Calculated properties

formula	space group	system	functional	remark	result
Pt2Al3	P-3m1	(10-10) surface, 10.9 Å film	PBEsol	-	density of states within about 0.2 eV of the Fermi level 0.276 states/eV per atom
hcp Pb	-	-	PW91	-	density of states within about 0.2 eV of the Fermi level 0.573 states/eV per atom; mean Fermi velocity 10.38 10⁵ m/s
(11-20)-oriented trigonal AgCuAl surface	P3m1	t_film = 7.0 Å	revPBE+D3(BJ)	-	density of states within about 0.2 eV of the Fermi level 0.286 states/eV per atom
(101)-oriented tetragonal CoSn2 surface	I4/mcm	t_film = 8.2 Å	r2SCAN	-	density of states within about 0.2 eV of the Fermi level 0.637 states/eV per atom
(010)-oriented monoclinic PdNiSi2 surface	P21/m	t_film = 3.4 Å	r2SCAN	-	density of states within about 0.2 eV of the Fermi level 0.466 states/eV per atom
AgAl	P-6m2	(11-20) surface, 7.4 Å film	PBEsol	doubtful	density of states within about 0.2 eV of the Fermi level 0.318 states/eV per atom
(001)-oriented cubic ScN surface	-	t_film = 11.2 Å	PBEsol	-	density of states within about 0.2 eV of the Fermi level 0.015 states/eV per atom
(11-20)-oriented trigonal Co2Pd surface	P-3m1	t_film = 6.4 Å	LDA	-	density of states within about 0.2 eV of the Fermi level 1.033 states/eV per atom; spin polarisation near the Fermi level -61.73 %; largest spin moment on one atom 1.907 μB